Computed values

crystal; symmetry; case; theory; remark; result
N2TiZr (11-20) surface; P-6m2, hexagonal; 9.1 Å thick layer; vdW-DF-cx; doubtful: it includes the strain energy of another functional's geometry; surface energy γ 3.11 J/m²
Co2GaLiO4; C2/m, monoclinic; -; PBEsol; doubtful; near-Fermi-level density of states (DOS, window half-width ≈ 0.2 eV) 0.088 states/eV per atom
Zn2SnGeO6; R3; -; PBE+rVV10L; -; "calculated largest energy gap near the Fermi level 1.146 eV; calculated gap between the highest occupied and lowest unoccupied levels 1.146 eV"
Mg2SSe (11-20) surface; R-3m, rhombohedral; 3.8 Å thick layer; PBEsol; -; surface energy γ 0.65 J/m²
platinum diarsenide; -; thin film exposing the (001) face, about 11 Å thick, with antimony in place of the outermost arsenic; PBEsol; -; near-Fermi-level density of states (DOS, window half-width ≈ 0.2 eV) 0.445 states/eV per atom
C54 titanium disilicide (010) surface; -; 8.2 Å thick layer; PBEsol; -; surface energy γ 2.18 J/m²
strontium monoselenide; I4/mmm, tetragonal; lanthanum incorporated on the strontium sublattice, +3% biaxial strain in the (001) plane, 1/16 doping; r2SCAN; doubtful; "total spin moment per cell 0.333 μB; largest local magnetic moment (spin contribution) 0.038 μB"
HfN2Zr (110) surface; P4/mmm, tetragonal; 4.6 Å thick layer; PBE; -; "⟨dNN⟩ 2.219 Å; film thickness (nucleus to nucleus) 2.379 Å; minimum interatomic distance 2.181 Å"
MoS4Ta; P-6m2, hexagonal; phosphorus incorporated on the sulfur sublattice (next to 3 Mo), 1/16 substitution; vdW-DF-C09; doubtful: it includes the strain energy of another functional's geometry; substitution energy E_sub 1.98 eV
GeMoSi (100) surface; Pmn2_1, orthorhombic; 3.4 Å thick layer; PBE; -; near-Fermi-level density of states (DOS, window half-width ≈ 0.2 eV) 0.587 states/eV per atom
Al5CuNiPt2; P3m1, trigonal; -; MACE-MPA-0 (machine-learned potential); -; "second-order elastic constant C11 141.6 GPa; second-order elastic constant C12 96.98 GPa; second-order elastic constant C13 92.42 GPa; second-order elastic constant C33 148.8 GPa; second-order elastic constant C44 -14.78 GPa"
CN2NbTi2; Amm2, orthorhombic; neutral vacant niobium site (next to 2 C and 4 N), supercell of 24 atoms; PBEsol; doubtful: it relaxed to a cell whose proportions differ from the given one's by over 8%; near-Fermi-level density of states (DOS, window half-width ≈ 0.4 eV) 0.344 states/eV per atom
MoTe4W; P-6m2, hexagonal; neutral vacant molybdenum site, supercell of 24 atoms; vdW-DF; -; calculated gap between the highest occupied and lowest unoccupied levels 0.000 eV
HfSi2Zr; -; thin film exposing the (001) face, ≈12-Å-thick layer with the outermost Zr substituted by Sc, indices in the ordered crystal's lattice basis; r2SCAN; -; electron work function 3.03 eV
Bi2O2S; I4/mmm; (101) surface, 10.9 Å film; r²SCAN+D3(BJ); -; ionization potential 4.89 eV
Heusler Co2SnZr (110) surface; Fm-3m, cubic; 4.4 Å thick layer; r²SCAN+rVV10; -; calculated energy gap 0.00 eV
Li3PS2Se2; P-42_1m, tetragonal; -; WC; -; calculated energy gap 1.91 eV
antimony(III) sulfide; Pnma, orthorhombic; two-dimensional crystal, 1 monolayer; PBE+D3(BJ); -; cleavage energy 0.58 J/m²
In2CTe; R3m; -; PBEsol; -; V/N 24.2 Å³/atom
KNaSbNbO6; F-43m; -; PBE; doubtful; harmonic average of the effective mass of holes over crystal directions 1.456 m₀
Pb5S4Se (11-20) surface; R-3m, rhombohedral; 6.4 Å thick layer; PBE; -; electron affinity (EA) 4.24 eV
In6As5Sb; Cm; (010) surface, 6.5 Å film; RPBE+D3; -; calculated lowest direct bandgap 0.632 eV
CoFeSi2 (100) surface; P2_1, monoclinic; 4.4 Å thick layer; LDA; doubtful: it includes the strain energy of another functional's geometry; surface energy γ 2.81 J/m²
Cr5Te8; P-3m1, trigonal; vanadium incorporated on the chromium sublattice (site 2 of 3), doped with 10% vanadium; PBE; -; "a 7.896 Å; c 6.095 Å; ⟨d⟩ from the doped site to its 8 NNs 2.816 Å; change in cell volume per atom -0.533 %"